Calculated properties

* Y4NiPd3As4 (No. 6): SevenNet-l3i5 (machine-learned potential) shear modulus (Hill average) 38.45 GPa, Young's modulus (Hill average) 102.9 GPa, highest zone-centre vibration of the computed cell 191.3 cm⁻¹, Poisson's ratio (Hill average) 0.338, longitudinal speed of sound in a polycrystal 4.586 km/s, transverse speed of sound in a polycrystal 2.266 km/s
* Al4AsP3 (Pm-3m): GFN1-xTB (tight binding) shear modulus (Hill average) 41.45 GPa, Young's modulus (Hill average) 107.8 GPa, highest zone-centre vibration of the computed cell 293.7 cm⁻¹, energy of mixing from AlAs and AlP in the Fm-3m structure -31.75 meV/atom, Poisson's ratio (Hill average) 0.300, longitudinal speed of sound in a polycrystal 6.551 km/s
* ordered Sc4Te2.5S1.5Se (No. 1): MACE-MPA-0 (machine-learned potential) shear modulus (Hill average) 32.62 GPa, Young's modulus (Hill average) 79.99 GPa, highest zone-centre vibration of the computed cell 263.4 cm⁻¹, energy of mixing from Sc4Te4Se and Sc4S4Se in the C2/m structure 41.18 meV/atom, Poisson's ratio (Hill average) 0.226, longitudinal speed of sound in a polycrystal 4.398 km/s
* ZrSnS4 (No. 74): optB88-vdW shear modulus (Hill average) 24.28 GPa, Young's modulus (Hill average) 60.72 GPa, Poisson's ratio (Hill average) 0.251, longitudinal speed of sound in a polycrystal 4.333 km/s, transverse speed of sound in a polycrystal 2.500 km/s, elastic Debye temperature 286.1 K
* MnFe3Co (No. 8): MACE-MPA-0 (machine-learned potential) shear modulus (Hill average) 79.57 GPa, Young's modulus (Hill average) 203.2 GPa, Poisson's ratio (Hill average) 0.277, longitudinal speed of sound in a polycrystal 5.648 km/s, transverse speed of sound in a polycrystal 3.138 km/s, elastic Debye temperature 460.1 K
* Au2In (No. 140): PET-OMat-S (machine-learned potential) shear modulus (Hill average) 22.62 GPa, Young's modulus (Hill average) 61.81 GPa, elastic constant C11 127.8 GPa, elastic constant C12 77.47 GPa, elastic constant C13 57.70 GPa, elastic constant C33 81.75 GPa
* Ba2SeH2 (I4/mmm): PBEsol shear modulus (Hill average) 18.76 GPa, Young's modulus (Hill average) 48.35 GPa, elastic constant C11 80.23 GPa, elastic constant C12 15.24 GPa, elastic constant C13 22.56 GPa, elastic constant C33 62.50 GPa
* PdCuAgAu5 (No. 15): PET-OMAD-S (machine-learned potential) shear modulus (Hill average) 32.18 GPa, Young's modulus (Hill average) 90.48 GPa, highest zone-centre vibration of the computed cell 202.2 cm⁻¹, energy of mixing from PdCuAu6 and PdCuAg6 in the I4/mmm structure -10.38 meV/atom, Poisson's ratio (Hill average) 0.406, longitudinal speed of sound in a polycrystal 3.508 km/s
* ScAlO3 perovskite (Pnma): r2SCAN shear modulus (Hill average) 131.6 GPa, Young's modulus (Hill average) 331.2 GPa, Poisson's ratio (Hill average) 0.258, longitudinal speed of sound in a polycrystal 9.702 km/s, transverse speed of sound in a polycrystal 5.537 km/s, elastic Debye temperature 871.8 K; vs experiment: shear modulus = 140 GPa (perovskite, isotropic aggregate value), longitudinal speed of sound = 10.08 km/s (perovskite, isotropic aggregate), transverse speed of sound = 5.72 km/s (perovskite, isotropic aggregate)
* ordered Sn0.25Ge0.75Se0.75Te0.25 (No. 160): PBEsol shear modulus (Hill average) 29.46 GPa, Young's modulus (Hill average) 72.93 GPa, elastic constant C11 104.3 GPa, elastic constant C12 23.16 GPa, elastic constant C13 30.03 GPa
* MgHgZn2Te3Se (P1): PBEsol shear modulus (Hill average) 17.93 GPa, Young's modulus (Hill average) 47.67 GPa, highest zone-centre vibration of the computed cell 271.4 cm⁻¹, energy of mixing from MgHgZn2Te4 and MgHgZn2Se4 in the I-4 structure 7.345 meV/atom, Poisson's ratio (Hill average) 0.329, longitudinal speed of sound in a polycrystal 3.478 km/s
* AlGaO2 (Imm2): r2SCAN shear modulus (Hill average) 49.47 GPa, Young's modulus (Hill average) 129.9 GPa, Poisson's ratio (Hill average) 0.313, longitudinal speed of sound in a polycrystal 6.666 km/s, transverse speed of sound in a polycrystal 3.480 km/s, elastic Debye temperature 492.0 K